First-principles data

rhombohedral PbSnSSe in R3m, at 1.5 GPa by r2SCAN meta-GGA -> volumetric change -3.125 %
hexagonal Y-Ti compound YTi₃ in P6₃/mmc by r2SCAN meta-GGA -> electrical resistivity at 300 K 67.3 micro-ohm cm
YPdP in F-43m by GW (G0W0@HSE06) -> calculated direct gap E_g,dir 1.204 eV
tetragonal Ba₂Ca₂P₂O in I4/mmm by GGA-PBEsol -> elastic stiffness constant C13 23.47 GPa, elastic stiffness constant C33 92.86 GPa, elastic stiffness constant C44 23.78 GPa, VRH Poisson's ratio 0.233, longitudinal sound velocity v_l (polycrystalline) 4.902 km s⁻¹, transverse wave speed c_T in a polycrystalline solid 2.891 km s⁻¹
orthorhombic lanthanum nickel antimonide La₂NiSb in Amm2 by GGA-PBEsol -> E_f -0.66 eV per atom
trigonal Mg₂SeTe in P3m1, +2.25% shear strain between [0001] and [1-100] by GGA-PBEsol (remark: without LO-TO splitting) -> maximum zone-center phonon frequency (no LO-TO splitting) 292 cm-1
rhombohedral magnesium cadmium oxide MgCdO₂ in R3m by r2SCAN meta-GGA (remark: doubtful) -> hole effective mass (harmonic mean over directions) 0.814 m₀
monoclinic strontium aluminum oxide SrAl₂O₄ in C2 by MACE-MPA-0 (machine-learned potential) -> E_f -3.20 eV per atom [experimental value: SrAl2O4 (P21): formation enthalpy = -2338.9 kJ/mol (298 K)]
monoclinic rubidium beryllium fluoride RbBe₂F₅ in C2, +2.25% shear strain between [001] and [010] by r2SCAN meta-GGA -> ε(0) 4.5
tetragonal Mg-Ir-Au compound Mg₃IrAu₂ in P4/mmm by PET-OMAD-S (machine-learned potential) -> arithmetic mean of the Voigt and Reuss shear moduli 41.22 GPa, E_VRH 108.9 GPa, elastic stiffness constant C11 142.5 GPa, elastic stiffness constant C12 79.02 GPa, elastic stiffness constant C13 90.58 GPa, elastic stiffness constant C33 111.2 GPa
LN-type ZnSnO₃, +1% biaxial strain in the (11-20) plane by rigid-ion Morse (force field) -> strain energy per atom 2.284 meV/atom, mean biaxial stress (tension positive) 3.261 GPa
trigonal barium hafnium zirconium oxide Ba₃HfZr₂O₉ in P-3m1 by GGA-PBEsol -> mean clamped-ion dielectric constant 4.878, orientationally averaged refractive index in the long-wavelength limit 2.209, optical birefringence (extraordinary minus ordinary) 0.000
Ni3Sn-type LaAl₃ in P6₃/mmc by vdW-DF2 -> calculated E_g 0.00 eV
cubic In₄AsN₃ in Pm-3m by DFT-LDA -> average DOS within approximately ±0.4 eV of the Fermi level 0.338 states/eV per atom
rock-salt ScP in Fm-3m by r2SCAN meta-GGA -> a-axis lattice constant 5.324 Å, mass per unit volume 3.341 g/cc, average nearest-neighbor distance 2.662 Å, Sc–neighbour distance averaged over the 6 closest atoms 2.662 Å [experimental value: a = 5.309 Å (NaCl type, 298 K), density = 3.365 g/cm³ (NaCl type, powder, x-ray density)]
SnTiO3 in P21/m by mBJ (remark: doubtful) -> m_e* 2.87 m₀
hexagonal barium arsenide BaAs in P-6m2 by HSE06 hybrid DFT -> calculated direct gap E_g,dir 1.513 eV
tetragonal lithium magnesium hydride Li₂MgH₄ in I4/mmm by SevenNet-0 (machine-learned potential) -> E_f -0.22 eV per atom
CoAlO3 in R-3 by PET-OMat-S (machine-learned potential) -> average volume per atom 8.7 Å3/atom
Ta2GeB in P63/mmc by GGA-PBEsol -> average DOS within approximately ±0.2 eV of the Fermi level 0.468 states/eV per atom, arithmetic mean of the Voigt and Reuss shear moduli 86.85 GPa, E_VRH 228.7 GPa, elastic stiffness constant C11 262.8 GPa, elastic stiffness constant C12 184.3 GPa, elastic stiffness constant C13 160.9 GPa
tetragonal Ba-Ca compound BaCa in P4/mmm by BLYP -> average volume per atom 51.3 Å3/atom
L12 ZrPt₃, -0.75% biaxial strain in the (001) plane by GGA-PBEsol -> average DOS within approximately ±0.2 eV of the Fermi level 0.146 states/eV per atom, strain energy per atom 2.170 meV/atom, mean biaxial stress (tension positive) -2.960 GPa, ⟨v_F⟩ 3.900 10⁵ m/s
orthorhombic Ta-Nb-Cr-Mo compound TaNb₂Cr₂Mo in Cmmm, +2.4% biaxial strain in the (010) plane by HSE12 -> average volume per atom 15.8 Å3/atom
rhombohedral indium gallium aluminum arsenide In₂Ga₂AlAs₅ in R3m by PET-OMAD-S (machine-learned potential) -> incompressibility 59 GPa